H-terminated GaN(000-1), neutral P atom on N's site, H on three top atoms in four, 1.05 nm² cell
functional: rev-vdW-DF2//r2SCAN+rVV10
remark: r2SCAN+rVV10 missed its lab check
segregation energy from the fifth atomic layer to the top atomic layer (a covered site) (negative if favourable): -0.30 eV
segregation energy from the fifth atomic layer to the top atomic layer (a threefold site) (negative if favourable): -1.87 eV
segregation energy from the fifth atomic layer to the third atomic layer (negative if favourable): -0.28 eV